Calculated properties

* TaWVC3 in P3m1, (11-20) facet, 9.2 Å thick film: r2SCAN meta-GGA density of electronic states g(E) within roughly 0.2 eV on either side of the Fermi level 0.385 states/eV per atom